DFT results

Within r²SCAN+rVV10//rev-vdW-DF2, surface Al(CH3)3 splitting into Al(CH3)2 and CH3, all adsorbed, on Al/Ir-terminated IrAl(110) precovered with 7.8 CH3 per nm² (simulation cell of 1.02 nm² in the surface plane) (remark: the same calculation in rev-vdW-DF2 missed its lab check on clean surfaces' barriers; an adsorbed state may be short-lived; the surface itself rearranges; the layer rearranges into a higher form than its reference, and a lower one may exist; getting through the layer probably has a higher barrier; no saddle was found on the path) is found to have an Ea along the proposed path (from the adsorbed reactant) of 1.51 eV and an energy of the highest point on the proposed reaction path with respect to the isolated adsorbed products of 0.91 eV.